- C13H6CrO5 (P-1): r2SCAN+rVV10 m_h at 18° to the (001) plane normal 22 m0
- potassium calcium niobate (P21/m): r²SCAN average electron effective mass 0.58 m0
- Y2CO (C2/c): r²SCAN Pugh's ratio B/G 1.33, longitudinal wave speed c_L 7.06 km s⁻¹, S-wave velocity V_S 4.33 km s⁻¹, Debye velocity 4.78 km s⁻¹, Debye characteristic temperature 573 K, minimum lattice thermal conductivity 1.4 W/mK
- NiRh4Ge2 (R-3m): r²SCAN color coordinate L* 79, a* 0.00, color parameter b* 2, chroma C* 2
- Ti3Pd2Cu2As4 (Pm): r²SCAN average Bader volume per Ti atom 10.7 Å^3, average Bader volume per Pd atom 17.9 Å^3, average Bader volume per Cu atom 12.8 Å^3, average Bader volume per As atom 21.1 Å^3
- TiPt3Al2 (Pmmm): r²SCAN elastic stiffness constant C11 256 GPa, elastic stiffness constant C12 143 GPa, elastic stiffness constant C13 187 GPa, elastic stiffness constant C22 375 GPa, elastic stiffness constant C23 124 GPa, elastic stiffness constant C33 301 GPa
- C16H13FN2O2 (P-1): r2SCAN+rVV10 N 2p electron count per atom (filled states) 3.8, DOS-weighted average of E − E_VBM over occupied N 2p states -4.74 eV, F 2p electron count per atom (filled states) 5.3, DOS-weighted average of E − E_VBM over occupied F 2p states -6.01 eV
- LaPd4Bi4 (I4/m): r2SCAN+rVV10 La 5d electron count per atom (filled states) 2.0, mean energy of the filled lanthanum 5d states measured from the Fermi level -2.75 eV, La 4f electron count per atom (filled states) 0.2, mean energy of the filled lanthanum 4f states measured from the Fermi level -2.29 eV, Pd 4d electron count per atom (filled states) 9.3, mean energy of the filled palladium 4d states measured from the Fermi level -3.28 eV
- Ca3(SeO4)(TeO3)2 (P21): r²SCAN average electron effective mass 2.20 m0
- SrVSbO6 (P-31c): r2SCAN shifted to the HSE06 gap threshold energy for direct absorption of 1 per micrometer 3.42 eV, calculated absorption onset relative to the band gap 0.18 eV, threshold energy for direct absorption of 10 per micrometer 3.71 eV, direct absorption coefficient at 589 nm 0.00 per μm, maximum theoretical PV efficiency for a 0.5-micrometer-thick absorber (direct absorption only) 1.6 %
- Gd3Ni6Ga2 (Im-3m): r²SCAN bulk modulus 108 GPa
- Rb2YUSe4 (P2/m): r2SCAN+rVV10 formation energy -1.82 eV/atom
- Hf3Zr2N4 (C2/m): r²SCAN elastic stiffness constant C44 119 GPa, elastic stiffness constant C55 113 GPa, elastic stiffness constant C66 133 GPa, elastic stiffness constant C15 -0.5 GPa, elastic stiffness constant C25 6.2 GPa, elastic stiffness constant C35 0.1 GPa
- CaAu2Ge2 (I4/mmm): r²SCAN electric field gradient (EFG) V_zz at calcium nuclei -0.16 ×10²¹ V/m², electric field gradient asymmetry η at the calcium nucleus 0.01, magnitude of the Ca quadrupole coupling constant 0.157 MHz, highest pure quadrupole resonance frequency of calcium 0.034 MHz, electric field gradient (EFG) V_zz at germanium nuclei 1.92 ×10²¹ V/m², electric field gradient asymmetry η at the germanium nucleus 0.00
- CaPtZn11 (C2/m): r²SCAN formation energy -0.26 eV/atom
- CaScRuO6 (P-31c): r²SCAN magnitude of the Sc quadrupole coupling constant 6.54 MHz, highest pure quadrupole resonance frequency of scandium 1.40 MHz, electric field gradient (EFG) V_zz at ruthenium nuclei 3.01 ×10²¹ V/m², electric field gradient asymmetry η at the ruthenium nucleus 0.00, magnitude of the Ru quadrupole coupling constant 33.4 MHz, highest pure quadrupole resonance frequency of ruthenium 10.0 MHz
- AgAuSn2Se4 (Fmm2): r2SCAN+rVV10 interband part of Im ε(ω) at a photon energy of 0.5 eV 3.1, interband part of Im ε(ω) at a photon energy of 0.75 eV 3.0, interband part of Im ε(ω) at a photon energy of 1 eV 4.5, interband part of Im ε(ω) at a photon energy of 1.25 eV 6.6, interband part of Im ε(ω) at a photon energy of 1.5 eV 5.0, interband part of Im ε(ω) at a photon energy of 2 eV 4.4
- Ba4Mn3O10 (Cmce): r2SCAN+U shifted to the HSE06 gap threshold energy for direct absorption of 1 per micrometer 3.68 eV, calculated absorption onset relative to the band gap 0.02 eV, threshold energy for direct absorption of 10 per micrometer 3.89 eV, direct absorption coefficient at 589 nm 0.00 per μm, maximum theoretical PV efficiency for a 0.5-micrometer-thick absorber (direct absorption only) 0.6 %
- C14 VBe2 (P63/mmc): r²SCAN (remark: metallic, and in good metals electrons carry most of the heat) electronic thermal conductivity LσT at 300 K (Wiedemann–Franz) 28 W/mK, Pugh's ratio B/G 1.15, longitudinal wave speed c_L 9.21 km s⁻¹, S-wave velocity V_S 5.85 km s⁻¹, Debye velocity 6.44 km s⁻¹, Debye characteristic temperature 899 K, minimum lattice thermal conductivity 2.6 W/mK
- La2Sc3Si4 (P21/c): r²SCAN Si 3p electron count per atom (filled states) 3.1, mean energy of the filled silicon 3p states measured from the Fermi level -2.36 eV
- columbite-type zinc metavanadate: r2SCAN+SOC valence-band spin splitting 0.00 meV, linear-in-k valence-band spin-splitting parameter 0.00 eV Å, conduction band spin-splitting energy 0.00 meV, coefficient α of the linear-in-k spin splitting in the conduction band 0.00 eV Å
- Zr8C4N3 (C2/m): r²SCAN color coordinate L* 73, a* 3, color parameter b* 13, chroma C* 13
- ScZrSi2 (Amm2): r²SCAN nearest-neighbour Si–Si distance 2.45 Å, shortest Sc–Si bond length 2.74 Å, shortest Zr–Si bond length 2.74 Å
- C8H20NiO4P2S4 (P21/c): r2SCAN+rVV10 atomic volume 10.7 Å^3/atom